Calculated properties

Ni4GeSi3 (P2_1/m, monoclinic) was studied in SevenNet-0 (machine-learned potential), where its lowest zone-center optical phonon frequency (negative if imaginary) equals 79.71 1/cm.

SnSi4C5 (I-4m2) (at 15 GPa) was studied in PBEsol, where its lowest zone-center optical phonon frequency (negative if imaginary) equals 137.2 1/cm.

La3Pb (Pm-3m, cubic) was studied in PET-OMat-S (machine-learned potential), where its lowest zone-center optical phonon frequency (negative if imaginary) equals 68.53 1/cm.

Within r2SCAN+D3(BJ), SiCl3 (C2/m, monoclinic) (under +4.5% shear between [010] and [100]) is found to have a lowest zone-center optical phonon frequency (negative if imaginary) of 28.84 1/cm.

HfZrS4 (P2_1/m, monoclinic) was studied in PBE, where its lowest zone-center optical phonon frequency (negative if imaginary) equals 58.27 1/cm.

Na3Bi (Fm-3m) was studied in MACE-MPA-0 (machine-learned potential), where its lowest zone-center optical phonon frequency (negative if imaginary) equals 69.75 1/cm.

YTaO4 (P-4m2) was studied in PBE, where its lowest zone-center optical phonon frequency (negative if imaginary) equals -175.5 1/cm, its ε∞ (isotropic average) equals 5.815, its orientationally averaged refractive index in the long-wavelength limit equals 2.412 and its double refraction (ne − no) equals -0.281.

SnSi3 (P3m1, trigonal) was studied in LDA, where its lowest zone-center optical phonon frequency (negative if imaginary) equals 66.25 1/cm.

Within PBEsol, L10 VIr (P4/mmm, tetragonal) (+0.75% (001) biaxial strain) is found to have a lowest zone-center optical phonon frequency (negative if imaginary) of 173.6 1/cm.

Within SevenNet-0 (machine-learned potential), InCu3O2 (Pmma, orthorhombic) is found to have a lowest zone-center optical phonon frequency (negative if imaginary) of 29.15 1/cm.

Hg2ZnSSe2 (Cm, monoclinic) was studied in Stillinger-Weber (force field), where its lowest zone-center optical phonon frequency (negative if imaginary) equals 60.05 1/cm.

Within MACE-MPA-0 (machine-learned potential), NiAs-type NiS (biaxially strained by +3.6% in the (0001) plane, cell otherwise fixed) is found to have a lowest zone-center optical phonon frequency (negative if imaginary) of 31.28 1/cm.

A free-standing 2D crystal of Tl2ClI (biaxial strain ε∥ = +1.5%) was studied in PBE, where its lowest zone-center optical phonon frequency (negative if imaginary) equals -44.61 1/cm.

hexagonal InN (+2% (10-10) biaxial strain) was studied in GFN1-xTB (tight binding), where its lowest zone-center optical phonon frequency (negative if imaginary) equals 69.11 1/cm.

zincblende GaP (F-43m, cubic) (under +1.5% shear between [110] and [001]) was studied in PBEsol+D3(BJ), where its lowest zone-center optical phonon frequency (negative if imaginary) equals 374.6 1/cm.

WMoS2Te2 (P-6m2) (-4.5% uniaxial strain along [1-100]) was studied in rev-vdW-DF2, where its lowest zone-center optical phonon frequency (negative if imaginary) equals 20.96 1/cm.

Within PBE, TiW (Cmmm, orthorhombic) (+3.6% axial strain along [001] at fixed cross-section) is found to have a lowest zone-center optical phonon frequency (negative if imaginary) of 134.9 1/cm.

AlWCo6 (P-6m2) was studied in PET-OMat-S (machine-learned potential), where its lowest zone-center optical phonon frequency (negative if imaginary) equals 106.9 1/cm.

Fe2Co3Ni3 (P-4m2, tetragonal) was studied in MACE-MPA-0 (machine-learned potential), where its lowest zone-center optical phonon frequency (negative if imaginary) equals 142.7 1/cm.

Al3InP4 (P-43m, cubic) (+0.5% (001) biaxial strain) was studied in SevenNet-l3i5 (machine-learned potential), where its lowest zone-center optical phonon frequency (negative if imaginary) equals 101.4 1/cm.

Be4ReGa (F-43m, cubic) was studied in MACE-MPA-0 (machine-learned potential), where its lowest zone-center optical phonon frequency (negative if imaginary) equals 165.3 1/cm.

Cd4SnS6 (Cc) was studied in PET-OMat-S+D3(BJ) (machine-learned potential), where its lowest zone-center optical phonon frequency (negative if imaginary) equals 30.70 1/cm.

wurtzite ZnO (P6_3mc, hexagonal) was studied in rigid-ion Morse (force field), where its lowest zone-center optical phonon frequency (negative if imaginary) equals 111.0 1/cm.

Within MACE-MPA-0 (machine-learned potential), Hg7SSe6 (Imm2) is found to have a lowest zone-center optical phonon frequency (negative if imaginary) of 17.38 1/cm.

FeNiCdPb (P4mm, tetragonal) was studied in PET-OMat-S (machine-learned potential), where its lowest zone-center optical phonon frequency (negative if imaginary) equals 68.44 1/cm.

Within PBEsol, CePdSn (F-43m, cubic) is found to have a lowest zone-center optical phonon frequency (negative if imaginary) of 119.8 1/cm.

Within PET-OMat-S+D3(BJ) (machine-learned potential), Sn3Ge3N8 (R3, rhombohedral) is found to have a lowest zone-center optical phonon frequency (negative if imaginary) of 86.50 1/cm.

K2BrI (P4/mmm, tetragonal) (under +4.5% shear between [100] and [001]) was studied in PBE, where its lowest zone-center optical phonon frequency (negative if imaginary) equals 25.44 1/cm and its ε∞ (isotropic average) equals 3.025.

Within PBEsol, ZrN (P6_3/mmc, hexagonal) (+3% (0001) biaxial strain) is found to have a lowest zone-center optical phonon frequency (negative if imaginary) of 163.4 1/cm.

A free-standing 2D crystal of ZrS2 (uniaxial Δa/a0 = -1.5%, with a the shortest lattice vector) was studied in LDA, where its lowest zone-center optical phonon frequency (negative if imaginary) equals 165.4 1/cm.

Within GFN1-xTB (tight binding), Al4P2AsSb (Pmm2, orthorhombic) (P = 2 GPa) is found to have a lowest zone-center optical phonon frequency (negative if imaginary) of -25.43 1/cm.

WGe2SiO8 (P3m1, trigonal) was studied in PBEsol, where its lowest zone-center optical phonon frequency (negative if imaginary) equals -143.6 1/cm.